Computed values

compound  space group  functional  formation energy [eV/atom]  expt.
Gd₃GeO₅N  Cmc2₁, orthorhombic  r2SCAN meta-GGA  -2.93  -
Fe₆Sb₆O₁₇  P4̄, tetragonal  r2SCAN+U  -1.53  -
CoFeTaTiAs₂  Pmm2, orthorhombic  r2SCAN meta-GGA  -0.61  -
MnTh₃  Cmcm, orthorhombic  r2SCAN meta-GGA  0.09  -
Sn₅Sb₆  R3̄m, rhombohedral  r2SCAN meta-GGA  0.02  -
Ge₃Ru₂O₁₀  Cmmm, orthorhombic  r2SCAN meta-GGA  -1.53  -
Cu19O20  P-1  r2SCAN+U+rVV10  -0.76  -
grossite (monocalcium dialuminate)  -  r2SCAN meta-GGA  -3.32  formation enthalpy = -3994 kJ/mol (298 K)
Cr₁₆Bi₃Ag₃TlNaO₅₆  I4, tetragonal  r2SCAN meta-GGA  -1.61  -
GdPb₁₄NaS₁₆  Fmm2, orthorhombic  r2SCAN+rVV10  -0.84  -
Mo₂ZnO₄  C2/m, monoclinic  r2SCAN+U  -1.69  -
Li2Mg11Cd4Ge2Te18  C222  r2SCAN meta-GGA  -0.80  -